First-principles data

formula, symmetry, system, functional, result
cobalt distannide, No. 140, "rhodium atom occupying a cobalt lattice site (Rh(Co)), on 1 of 8 sublattice sites", r2SCAN, density of states within about 0.4 eV of the Fermi level 0.472 states/eV per atom
CaCo4P2, No. 136, -, TM, density of states within about 0.4 eV of the Fermi level 0.903 states/eV per atom
NiRhAgCu3, No. 139, -, HSE06, density of states within about 0.4 eV of the Fermi level 0.329 states/eV per atom; spin polarisation near the Fermi level -3.19 %; largest spin moment on one atom 0.972 μB
CrAg3Se4, No. 215, -, PBEsol+SOC, "density of states within about 0.4 eV of the Fermi level 0.512 states/eV per atom; largest spin moment on one atom 1.677 μB; largest orbital moment on one atom, in size 0.016 μB"
L12 trinickel silicide, -, "molybdenum atom occupying a silicon lattice site (Mo(Si)), on 1 of 8 sublattice sites", PBEsol, density of states within about 0.4 eV of the Fermi level 0.589 states/eV per atom
A15 Ta3Au, -, -, TPSS, density of states within about 0.4 eV of the Fermi level 1.121 states/eV per atom
La2Pd3InSi4, P-4m2, "neutral Si vacancy (site 3 of 3), 30-atom cell", HSE06, density of states within about 0.4 eV of the Fermi level 0.310 states/eV per atom
LaPtBN, No. 129, "yttrium atom occupying a lanthanum lattice site (Y(La)), on 1 of 8 sublattice sites", AM05, density of states within about 0.4 eV of the Fermi level 0.303 states/eV per atom
Zr2PdAl, No. 123, "hafnium atom occupying a zirconium lattice site (Hf(Zr)), on 1 of 16 sublattice sites", r2SCAN, density of states within about 0.4 eV of the Fermi level 0.721 states/eV per atom
A15 Ta3Pt, -, "neutral platinum vacancy defect (Vac(Pt)), periodic cell with 32 atoms", r2SCAN, density of states within about 0.4 eV of the Fermi level 0.884 states/eV per atom
CrPt4, C2/m, "Zn substituting for Pt (site 1 of 2), 1 in 24", r2SCAN, density of states within about 0.4 eV of the Fermi level 1.019 states/eV per atom; spin polarisation near the Fermi level 0.37 %; net spin moment of the cell 0.516 μB; largest spin moment on one atom 3.174 μB
D019 Fe3Ge, No. 194, "copper atom occupying a germanium lattice site (Cu(Ge)), on 1 of 6 sublattice sites", r2SCAN, density of states within about 0.4 eV of the Fermi level 0.595 states/eV per atom; spin polarisation near the Fermi level -33.42 %; net spin moment of the cell 45.98 μB; largest spin moment on one atom 2.709 μB
Rh2AgSi, P4/mmm, "Ga substituting for Si, 1 in 8", PBEsol, density of states within about 0.4 eV of the Fermi level 0.516 states/eV per atom
Sc2Pt4ZnSi3, No. 115, "neutral platinum interstitial (Pt(i)), periodic cell with 30 atoms", vdW-DF3-opt2, density of states within about 0.4 eV of the Fermi level 0.570 states/eV per atom
SrPt6Ga4, No. 187, "lead atom occupying a gallium lattice site (Pb(Ga)) (9-fold site), on 1 of 12 sublattice sites", HSE06, density of states within about 0.4 eV of the Fermi level 0.311 states/eV per atom
La2Ir2Pt4Zn, C2/m, -, MGGAC, density of states within about 0.4 eV of the Fermi level 0.675 states/eV per atom